Computed values

one-shot HSE06 on r²SCAN+rVV10 orbitals and geometries gives a free-standing (011) film of 8 cation layers cut from polar orthorhombic (Pca21) ZrO2 (polar axis c, with 1 × (O replaced by 2 Cl) on each face per 38 Å² cell, faces named by its polarization as cut) (remark: not checked against measurements) an E_rel of the parent crystal (reference: bulk monoclinic P21/c) of 62.4 meV per cation. one-shot HSE06 on r²SCAN+rVV10 orbitals and geometries gives a t-HfO2 (110) slab in vacuum (P42/nmc, 6 cation layers) (indexing cell: 3.6 × 3.6 × 5.2 Å, in-plane lattice: relaxed, reference area: as cut, surfaces: bare, symmetry: fixed) (remark: not checked against measurements) an E_rel of the parent crystal (reference: bulk monoclinic P21/c) of 155.5 meV per cation. LDA on r²SCAN+rVV10 geometries predicts that a freestanding (010)-oriented antipolar Pbca Hf0.5Zr0.5O2 thin film with a thickness of 2 cation layers (orientation given in the axes of a 10.0 × 5.2 × 5.1 Å cell, Hf planes alternating with Zr planes, both faces clean) (remark: not checked against measurements) has an E_rel of the parent crystal (reference: bulk monoclinic P21/c) of 26.8 meV per cation.